First-principles data

At the r²SCAN level, a neutral arsenic-site vacancy (5-fold site) in tetragonal Ca2Cu4GeAs3 in P-4m2, tetragonal (30-atom supercell, referenced to the pure elements) shows a formation energy E_f of 3.0 eV.
At the revTPSS level, a 2D form of monoclinic CoI3 in C2/m, monoclinic (3 monolayers) shows an EA of 4.7 eV.
According to MACE-MPA-0 (machine-learned potential), an orthorhombic YScIr(001) slab in Pnma, orthorhombic (d_slab = 17.1 Å) has a specific surface energy of 1.0 J/m^2.
According to PET-OMAD-S (machine-learned potential), an orthorhombic LiCaAs(001) slab in Pnma, orthorhombic (d_slab = 11.8 Å) has a specific surface energy of 0.8 J/m^2.
According to LDA, a neutral sodium-site vacancy (site 1 of 2) in rhombohedral Na2LiTlCl6 in R3, rhombohedral (cell size N_atoms = 40) has a total spin magnetic moment of the cell of 1 μB.
At the LDA level, a hexagonal Ni3InBi(11-20) slab in P-6m2, hexagonal (d_slab = 6.4 Å) shows a theoretical VBM–CBM gap of 0.0 eV.
At the r²SCAN level, tetragonal PtPdAgAl in P4mm, tetragonal shows a lattice constant a of 2.893 Å and a unit-cell edge length c of 7.234 Å.
According to GGA-PBEsol, a tetragonal ordered Mg0.8Zn0.2Rh(110) slab in P4/mmm, tetragonal (d_slab = 4.3 Å) has a work function φ of 3.9 eV.
At the HISS level, a 2D form of monoclinic ordered W0.75Mo0.25STe in Cm, monoclinic (1 monolayer) shows a theoretical VBM–CBM gap of 1.8 eV.
At the PBEsol+SOC level, tetragonal CrCoPt2 in P4/mmm, tetragonal (remark: doubtful) shows a density of states within about 0.4 eV of the Fermi energy of 1.090 states/eV per atom, a maximum spin magnetic moment on a single atom of 2.538 μB and a magnitude of the largest atomic orbital magnetic moment of 0.082 μB.
According to GGA-PBEsol, niobium replacing chromium (site 1 of 2) in rhombohedral SrCr4Se8 in R-3m, rhombohedral (1/8 substitution) has a density of states within about 0.4 eV of the Fermi energy of 0.432 states/eV per atom, a spin polarisation of the electronic states near the Fermi level of 57.25 %, a total spin magnetic moment of the cell of 19.04 μB and a maximum spin magnetic moment on a single atom of 2.720 μB.
According to r²SCAN, trigonal BaV2F6 in P-31m, trigonal (remark: not the ground state) has a ΔHf of -3.4 eV atom⁻¹.
At the GGA-PBEsol level, the (110) surface of Mg2YAu in Cmcm (12.1 Å film) shows a density of states within about 0.2 eV of the Fermi energy of 0.679 states/eV per atom.
At the r²SCAN level, Ti3O4 in Fmmm shows a density of states within about 0.4 eV of the Fermi energy of 0.369 states/eV per atom.
At the r²SCAN level, a tetragonal SrMg2InSn(100) slab in I4mm, tetragonal (d_slab = 9.3 Å) shows a specific surface energy of 0.8 J/m^2.
According to LDA, the (001) surface of SnF3 in Fm-3m (4.3 Å film) has an IP of 8.6 eV.